First-principles data

## 2H-S2W (P6_3/mmc), pair made of substitutional tantalum on the tungsten site and a hydrogen interstitial defect (Ta_W–H_i), 2H polytype, at the measured lattice, charge 0, C2v symmetry, local vibrational mode: the 2nd highest of 4
r²SCAN results
ν_harm: 1600 cm⁻¹
harmonic frequency with the defect's H replaced by D: 1134 cm⁻¹

## monoclinic O2Zr (P2_1/c), substitutional tin on the zirconium site (Sn_Zr), charge -1, spin 1/2, about C1 symmetry, nucleus: O with 2 Zr at 2.03 to 2.12 Å and 1 Sn at 2.10 Å, 2.1 Å from the atom with the most spin
HSE06 results
remark: this charge is never the stable one
isotropic hyperfine parameter a for ¹⁷O: -75.6 MHz
A_dip(¹⁷O) (A∥ = A_iso + 2A_dip): -9.44 MHz
eQV_zz/h at the ¹⁷O nucleus: -2.86 MHz
asymmetry parameter of the electric-field-gradient (EFG) tensor: 0.35
Voronoi spin population of the atom: 0.065 electrons
l = 0 projected spin population in the atom's PAW sphere: 0.009 electrons

## SZn (F-43m), Sb substituting for S at an intrinsic stacking fault (ISF) on (111), defect charge of -1
HSE06 on r2SCAN geometries results
remark: not checked against measurements
dopant segregation energy at the site closest to the fault plane, taken from the side of the polar fault with the lower dopant energy, negative values meaning segregation is favored: 0.018 eV
minimum segregation energy over sites near the planar fault, for the side of the polar fault on which the defect has the lower energy, negative if bound to the fault: 0.002 eV

## In_6 on Si(111) terminated with 1 ML CH3, counted as one CH3 per top Si atom, most stable cluster geometry obtained, surface reaction not included
GGA-PBEsol results
remark: the same calculation in r2SCAN+rVV10 missed its lab check
average adatom–adatom binding energy per atom of the cluster, isolated-adatom reference (positive = attractive): 1.54 eV
E_detach (one atom to an isolated adatom): 2.44 eV
mean adsorption energy per atom relative to free atoms (positive = exothermic): 1.76 eV
dissociation energy into adsorbed 4-atom and 2-atom clusters: 3.03 eV
dissociation energy into adsorbed 3-atom and 3-atom clusters: 3.50 eV

## Al3Sc (Pm-3m), randomly distributed substitutional Ni on Al sites, Al-site fraction 4%, overall site fraction 2.9/100, no phonons, direction-averaged
r2SCAN + Kubo-Greenwood on PBEsol geometries results
electrical resistivity in the T → 0 limit: 26.4 μΩ cm
residual electrical resistivity normalized by defect concentration: 9.2 μΩ cm per % of sites

## AlRh (Pm-3m), rhenium diffusion by exchange with a vacancy, substitutional on the Al site, paired with V_Al
RPBE on r2SCAN geometries results
remark: not checked against measurements; activation energies built on it missed their lab check
barrier to long-range 3D migration: 3.08 eV
highest saddle-point energy for solute jumps, relative to the most stable solute–vacancy pair: 3.08 eV

## cubic GaP, substitutional tin on the phosphorus site (Sn_P), charge +1, spin 1, about C3v symmetry, nucleus: Ga with 3 P at 2.32 to 2.34 Å and 1 Sn at 2.64 Å, 2.64 Å from the atom with the most spin, mean of 3 alike
r2SCAN on HSE06 geometries results
remark: the ground state is unsure
Voronoi spin population of the atom: 0.134 electrons

## Q³ α-cristobalite SiO2(101) surface (4.9 SiOH nm⁻²), band of the antisymmetric C-H stretch of CH3 bonded to Al (4 modes per cell) at the reacting site after the step Hf-O-H* + AlMe3 → Hf-O-AlMe2* + CH4 (earlier: HfCl4 binds at O-H and loses Cl as HCl, then H2O replaces the grafted group's Cl with OH, releasing HCl (three times)), 1.6 nm² per periodic cell
GGA-PBEsol results
remark: not checked against measurements; the product may have lower forms
per-cell infrared absorption intensity for light polarized normal to the surface: 11 km/mol

## GaAlAs2 (P-4m2) with Se on 6.25% of the As sites (1.4×10²¹ cm⁻³), ordered alloy, periodic array of neutral dopants, at the undoped r2SCAN lattice, no spin-orbit coupling
LAK on r2SCAN geometries results
remark: the same calculation in HSE06 missed its lab check
rigid-band optical mass m*_opt along c of the undoped crystal at matched electron density: 0.424 mₑ
optical effective mass perpendicular to the c axis (undoped host, rigid bands, same electron concentration): 0.369 mₑ

## reaction of adsorbed HfI4 with adsorbed SiH3 to adsorbed HfI3 and adsorbed SiH3I on Si-terminated HfSi(210) (axes b < c < a)
harmonic transition-state theory on optB88-vdW//rev-vdW-DF2 results
remark: the same calculation in rev-vdW-DF2 missed its lab check on barriers
log10 of the forward rate constant in s⁻¹ at 200 °C, per site at unit coverages: 6.4
log10 of the forward rate constant in s⁻¹ at 300 °C, per site at unit coverages: 7.5
log10 of the forward rate constant in s⁻¹ at 400 °C, per site at unit coverages: 8.2
log10 kb (s⁻¹ per site, unit coverages) at 300 °C: 9.8

## AlOs (Pm-3m), freestanding NW (wire axis ∥ [110], D = 0.45 nm), 5 atoms per unit cell, composition Al3Os2, T = 300 K, transport along the wire axis
PBEsol on rescaled r2SCAN geometries results
remark: not checked against measurements; partly reconstructed from the ideal cut
ballistic Landauer conductance: 2.85 G₀
ballistic electrical conductance divided by cross-section area: 1.39 ×10¹⁵ S/m²
ballistic conductance per unit area relative to bulk: 1.02
conductivity normalised by its bulk value at the same constant τ: 0.736
percentage of ballistic conductance carried by majority-spin electrons: 49 %

## amorphous InGaZnO4 with 6.9 OH per nm², band of the torsion of OH bonded to Ga (one mode per cell) at the reacting site before the step O-GaMe2* + H2O → O-GaMe(OH)* + CH4 (earlier: GaMe3 binds at O-H and loses Me as CH4), 1.2 nm² cell
r2SCAN+rVV10 results
remark: such values missed their lab check in r2SCAN+rVV10; one small patch, and a learned potential made the glass
ν̃_harm: 485 cm⁻¹
harmonic band position after H → D exchange: 355 cm⁻¹

## gaseous CdH, name: cadmium monohydride
G0W0@ωB97X-D3(BJ)//ωB97X-D3(BJ) results
remark: not checked against measurements
binding energy of the occupied level numbered 1 from the HOMO, degenerate sets counted once: 7.5 eV
binding energy of the occupied level numbered 2 from the HOMO, degenerate sets counted once: 10.5 eV
binding energy of the occupied level numbered 3 from the HOMO, degenerate sets counted once: 11.5 eV
binding energy of the occupied level numbered 4 from the HOMO, degenerate sets counted once: 18.0 eV

## clean amorphous HfO2 after replacing O with 2 Cl at 7.5 nm⁻², recoil ejection of HfCl4 from the surface, collective kick of the HfCl4 unit (shared ligands in) along the surface normal, outward, 2 Hf–Cl and 1 Cl–Hf bonds to the surface, Hf at −1.39 Å relative to the highest atom, 1.19 nm² cell, 0 K, one 5.693 eV trajectory
r2SCAN molecular dynamics results
remark: a learned potential made the glass
displacement of the most displaced slab atom as the departing HfCl4 clears the surface: 5.73 angstrom

## CH3CH2I* dissociation to CH3CHI* + H* on Cl/Rh(111) with 6.0 Cl atoms/nm², slab cell with a surface area of 1.01 nm²
harmonic transition-state theory on rev-vdW-DF2 results
remark: this method missed its lab check on clean surfaces' barriers; any barrier to entering the layer is left out
log₁₀ of the reaction probability per gas-surface collision at 300 °C, without blocking by the layer: -3.2

## B2Nb (P6/mmm), substitutional yttrium on the niobium site (Y_Nb)
r²SCAN results
Y Bader charge: 1.52 e
μ(Y): 0 Bohr magnetons
relaxation volume: 6.2 Å³
shortest Y-B interatomic distance: 2.49 angstrom
shortest Y-Nb interatomic distance: 3.12 angstrom

## bare MgO(100), ordered monolayer of the amine C18H39N (R-NH2 → RNH2*, R = octadecyl), 3.25 molecules per nm², 2 per cell
optB88-vdW on rev-vdW-DF2 geometries results
remark: not checked against measurements
energy change per molecule on reaction of the gas with the uncoated surface (negative if energy is released): -2.76 eV

## boron migration along a Σ5 [001](310) symmetric tilt grain boundary of bcc-Mo
RPBE results
remark: the same calculation in r2SCAN missed its lab check
segregation energy referenced to the solute's lowest-energy site in bulk Mo (negative values favor segregation): -3.12 eV

## H–N bond scission of NH* to H* + N* over the Al termination of Ni2Al3(10-11)
optB88-vdW//rev-vdW-DF2 results
remark: the same calculation in rev-vdW-DF2 missed its lab check
activation energy (Ea) relative to the adsorbed reactant state: 1.39 eV

## tellurobismuthite (Bi2Te3), substitutional rhenium on the bismuth site (Re_Bi)
r2SCAN+rVV10 results
remark: the spin is unsure
unpaired-electron count n_unp at a net charge of +1: 3
unpaired-electron count n_unp at a net charge of 0: 2
Re local moment for q = +1 (PAW sphere): 2.25 Bohr magnetons
Re local moment for q = 0 (PAW sphere): 1.60 Bohr magnetons

## AlN(10-10) surface with every topmost Al capped by one NH2 and every topmost N by one H, C atom (in C5H5Mg; bonded to H and 2 C; one of 2 alike) of the adsorbed product of the step N-H* + MgCp2 → N-Mg(C5H5)* + CpH, adsorbate coverage of 1.08 per nm²
HSE06 ΔSCF on r2SCAN+rVV10 geometries results
remark: not checked against measurements; the product may have lower forms
chemical shift of the C 1s binding energy against C with H, 2 C and Mg neighbours in magnesocene vapour: -1.61 eV

## amorphous In-Ga-O with In:Ga = 1:2, In atom (bonded to 6 O; 3.26 Å from the defect) at interstitial H (charge +1; as a hydroxyl; nearest metals Ga at 2.4 Å, Ga at 2.5 Å, In at 2.6 Å, Ga at 2.9 Å and In at 3.3 Å)
r²SCAN results
remark: such values missed their lab check, which had only other elements; a learned potential made the glass; includes a lasting rearrangement of the glass
C_Q(¹¹⁵In): 159 MHz
EFG tensor asymmetry: 0.86

## a shorted capacitor of polar (Pca21) ZrO2 (001) between Ti-ended TiN(111) electrodes, 8 cation planes thick, rock-salt TiN strained to fit the film, abrupt single-domain model, polarization counted from cubic fluorite, with 1/2 H added for each outermost cation at its top interface, polarized toward the top interface, planes counted from the interface that the polarization points away from
r2SCAN+rVV10 results
remark: not checked against measurements
DOS(EF) of cation plane 1: 0.25 per eV per cation
DOS(EF) of cation plane 2: 0.018 per eV per cation
DOS(EF) of cation plane 3: 0.0020 per eV per cation
DOS(EF) of cation plane 4: 0.00033 per eV per cation
DOS(EF) of cation plane 5: 0.00089 per eV per cation
DOS(EF) of cation plane 6: 0.013 per eV per cation

## glassy Ga2O3, O atom (bonded to 3 Ga; 2.87 Å from the defect) at an O vacancy (charge +2; the missing O was bonded to 3 Ga; nearest metals Ga at 1.9 Å, Ga at 2.2 Å, Ga at 2.9 Å, Ga at 3.0 Å and Ga at 3.2 Å)
r²SCAN results
remark: such values missed their lab check; a learned potential made the glass; includes a lasting rearrangement of the glass
¹⁷O NMR quadrupolar coupling parameter C_Q: 6.61 MHz
EFG tensor asymmetry: 0.22

## a Si dangling bond (backed by three Si) near the interface of SiO2 on Si(001) (model 3), 0.8 Å into the Si from interface 2, total charge 0, reaction: Si• + HCl → Si-Cl + H
LC-ωPBE results
remark: one path at one site in one model; the released atom ends up bonded, not free; may include a change elsewhere in the stack; not checked against measurements
TS energy referenced to the separated reactants, neutral dangling bond and gas-phase HCl: 1.67 eV
final-state energy relative to the isolated neutral dangling bond and gas-phase HCl: 0.62 eV

## H-terminated 4H-SiC(0001) (one H per surface Si atom), etch step (*C)3Si• + Cl2(g) → (*C)3SiCl + Cl(g) (the dangling bond taking Cl from Cl2), A_cell = 0.98 nm²
r2SCAN+rVV10 results
remark: on the hexagonally stacked one of this polytype's two terraces; without the halogen atom's spin-orbit coupling
ΔZPE of reaction (isolated reactants to isolated products): 0.02 eV

## Si2H6* dissociation into SiH3SiH2* and H* on the Si-terminated (112) surface of tetragonal MoSi2 with 7.3 preadsorbed O atoms per nm², slab cell with a surface area of 1.24 nm²
RPBE//rev-vdW-DF2 results
remark: not checked against measurements; the surface itself rearranges; the layer rearranges into a lower form than its reference; may include a further rebuilding of the surface
ΔEr (each adsorbed species calculated separately): -0.30 eV

## H_i in a-In-Sn-Zn-O (In:Sn:Zn = 1:1:1), 150-atom model no. 1, EF = E_CBM, chemical potential from ½H2
DD-PBE0 results
remark: a learned potential made the glass; the activation energy is too high, to judge by measurements on In-Ga-Zn oxides
formation energy of the most stable site plus percolation barrier for migration, charge +1: 0.29 eV

## NH2/c(2×2)-Cl/Cu(100), θ(Cl) = 0.5 ML in fourfold hollow sites, associative (non-dissociative) adsorption at 0.99 nm⁻²
RPBE results
remark: a bond of the surface opens
shortest bond from adsorbate N to surface Cu: 1.95 angstrom

## substitutional Cl at the O site in a-InGaZnO with In:Ga:Zn = 1:3:6, fourfold O site in the pristine host, with Ga at 1.83 Å and Zn at 1.94, 1.94 and 2.40 Å
DD-PBE0 results
remark: a learned potential made the glass; not checked against measurements; one site in one model
Fermi level, counted upwards from the conduction band minimum, at which the ion takes two electrons and parts into a neutral O vacancy and a distant ion (charge +1): -0.32 eV

## Si2Zr (Cmcm), phosphorus interstitial defect (P_i), alternative low-energy site, P replacing and ejecting Si, coordinated by 3 Si and 4 Zr, displaced Si host atoms, 0.36 Å from closest ideal Si position
r²SCAN results
lowest of the three local vibrational mode energies of P (host atoms fixed): 28 meV
intermediate ħω of the three localized P modes in a rigid host lattice: 29 meV
highest P vibrational frequency ħω in the rigid-lattice approximation: 41 meV

## Ge dangling bond (back-bonds to two Ge and one Si) near the interface of SiO2 on strain-relaxed Si0.25Ge0.75(001), 0.5 Å into the Si0.25Ge0.75 from interface 2, total charge 0, reaction: Ge• + NH3 → Ge-NH2 + H
RPBE results
remark: one path at one site in one model; the bonds that change differ from those named; the released atom ends up bonded, not free; the reactants have a lower arrangement; not checked against measurements
initial-state energy on the reaction path, measured from the bare neutral dangling bond and isolated NH3: 0.51 eV